formula, system, theory, remark, segregation energy from a substitutional site in bulk NiAl (negative if bound) (most stable site) [eV]
phosphorus atom replacing aluminum at the Σ3 [1-10](112) symmetric tilt grain boundary in NiAl of CsCl type, one impurity atom per 0.80 nm², r²SCAN, not checked against measurements, -0.39